DFT results

- BiSbTe3 (P2/m), Al on Sb's site, an ordered alloy: DFT-HSE06 shortest Al–Te bond length, q = 0 2.80 Å, displacement of Al from the lattice site in charge state 0 0.17 Å